Crystal & Space group & Case & Theory & Result \\
\hline
Ni2MgGe & Fm-3m & - & GGA-PBEsol & K_0 144 GPa \\
SnHfO4 & P2/c & temperature: 300 & Boltzmann equation in r²SCAN & directionally averaged lattice thermal conductivity κ_L at room temperature from the r2SCAN phonon BTE 15.80 W m⁻¹ K⁻¹; κ_lat along the lowest-conductivity axis (T = 300 K, r²SCAN) 12.3 W m⁻¹ K⁻¹; lattice thermal conductivity anisotropy ratio κ_max/κ_min at room temperature (BTE, r2SCAN) 1.50; mean relative phonon linewidth at room temperature (BTE, r2SCAN) 1.09 %; proportion of κ_L due to wave-like phonon tunnelling at room temperature (Boltzmann equation, r2SCAN) 1.94 % \\
Al4Pt3Si4 (101) surface & Ibam & - & r²SCAN & E_surf 1.11 J m-2 \\
OsLa3 & R-3c & - & r²SCAN & magnetic moment 0.00 μB/atom \\
TaMgLiO3 & Cm & - & r²SCAN+rVV10 & ρ_calc 7.60 g/cm3; cohesive energy 5.90 eV atom⁻¹; electronic DOS g(E_F) 0.164 per eV per atom \\
Ni3Ca4LiH12 & Im-3m & - & r²SCAN & ρ_calc 3.34 g/cm3; ΔE vs. competing phases 23 meV per atom; cohesive energy 3.11 eV atom⁻¹; electronic DOS g(E_F) 0.19 per eV per atom \\
Ga2Cd2TlKRb2Cs2Se8 & P2_1 & - & r²SCAN & theoretical direct gap E_g^dir 2.62 eV \\
CaNaBr5 & Pnma & - & HSEsol & magnetic moment 0.00 μB/atom \\